Computed values

the gas-phase dissociative ionization e⁻ + SiCl2(NCMe) → SiCl(NCMe)⁺ + Cl + 2 e⁻ (NCMe: acetonitrile) was studied in CCSD(T)//ωB97X-D3(BJ) (remark: not checked against measurements), where its thermochemical threshold energy at 0 K equals 10.15 eV.

Within r2SCAN-D4//ωB97X-D3(BJ), the gas-phase ion-pair formation e⁻ + ScCl2(OiPr) → ScCl(OiPr)⁺ + Cl⁻ + e⁻ (remark: not checked against measurements) is found to have a thermochemical threshold energy at 0 K of 7.82 eV.

the gas-phase ion-pair formation e⁻ + SiH(NHtBu) → Si(NHtBu)⁺ + H⁻ + e⁻ was studied in B2GP-PLYP-D3(BJ)//ωB97X-D3(BJ) (remark: not checked against measurements), where its thermochemical threshold energy at 0 K equals 8.83 eV.

the gas-phase dissociative ionization e⁻ + GeMeBr3 → GeBr3 + CH3⁺ + 2 e⁻ was studied in CCSD(T)//ωB97X-D3(BJ) (remark: not checked against measurements), where its thermochemical threshold energy at 0 K equals 13.06 eV.